formula  space group  system  functional  conduction band minimum below the vacuum level [eV]
cubic NaTl2AlF6 (1 1 0)  Fm-3m  8.8-Å-thick slab  r2SCAN+rVV10  2.6
rhombohedral MgPbS2 (11-20)  R-3m  9.7-Å-thick slab  r2SCAN+rVV10  3.4